Calculations on the (100) surface of CaMgGe [Pnma] (18.5 Å film) with MS-PBEl yield an electron affinity of 1.8 eV.
With r²SCAN+D3(BJ), we obtain for Bi2Sb2SeTe5 [P2/m] an onset of strong absorption (10 per μm) of 1.117 eV, a reflectance at 589 nm of 62.65 %, a refractive index at 589 nm of 5.769, a refractive index at 193 nm of 1.128 and an extinction coefficient at 193 nm of 1.131.
With DFT (r2SCAN), we obtain for a thin (101)-oriented layer of Ti3TaMn2 intermetallic (about 11 Å thick (on the ordered crystal's own axes), with Cr for the outermost Mn) a net moment of 0.2 μB per atom.
Calculations on the Pb_Cd defect in Cd2GeAs4 [Pnma] (1 in 8) with r²SCAN+rVV10 yield a computed gap between filled and empty levels of 0.140 eV.
Calculations on the Ti_As defect in Ag2VAsO6 [P-1] (1 in 4) with DFT (PBEsol) yield a substitution energy of -4.1 eV.
Calculations on the La_Ca defect in Cs2Ca2PAs [P4mm] (1 in 8) with optB88-vdW (remark: doubtful) yield a net spin moment of the cell of 0.004 μB and a largest spin moment on one atom of 0.000 μB.
With hybrid DFT (HSE06), we obtain for the (010) surface of Ca2Ni [Pnma] (7.9 Å film) a work function of 2.7 eV.
With AM05, we obtain for NaLiBeGeSe4 [I-4] a mean electron mass of 0.71 electron masses.
Calculations on the Bi_Si defect (site 2 of 2) in magnesium iron aluminum silicide Mg3FeAl9Si5 [P31m] (1 in 15) with DFT (r2SCAN) yield a density of states within about 0.4 eV of the Fermi level of 0.226 states/eV per atom.
Calculations on the (010) surface plane of lithium azide (LiN3) [C2/m] (6.6 Å film) with DFT (r2SCAN) yield a surface energy of 0.2 J/m².
With DFT (r2SCAN), we obtain for the Al_Pd defect in L12 VPd3 (1 in 24) a density of states within about 0.4 eV of the Fermi level of 0.729 states/eV per atom, a spin polarisation near the Fermi level of 64.20 %, a net spin moment of the cell of 14.05 μB and a largest spin moment on one atom of 1.919 μB.
Calculations on the (11-20) surface plane of Au3Cu intermetallic [R-3m] (8.5 Å film) with hybrid DFT (HSE06) yield a computed band gap of 0.0 eV. Experiment gives bulk Au3Cu (ordered L1_2, Pm-3m) a band gap of 0 eV (metallic, no gap).
Calculations on PbCdSe2 [P63mc] with rev-vdW-DF2 yield a mean electron mass of 0.27 electron masses.
Calculations on the (100) surface plane of Mg7InSn2 intermetallic [I4/mmm] (7.2 Å film) with r²SCAN+D3(BJ) yield a density of states within about 0.2 eV of the Fermi level of 0.265 states/eV per atom.
With hybrid DFT (HSE06), we obtain for the (010) surface plane of TiMo intermetallic [Pmmn] (4.7 Å film) (remark: doubtful: it includes the strain energy of another functional's geometry) a surface energy of 2.6 J/m².
With MACE-MPA-0 (machine-learned potential), we obtain for TiNb2Ru6Al3 intermetallic [Immm] a lowest optical phonon at the zone centre (negative if imaginary) of 138.1 cm⁻¹.